DFT (r2SCAN) run on monoclinic Al3Au2Ca [C2/m] finished: N(EF) with SOC = 0.38 per eV per atom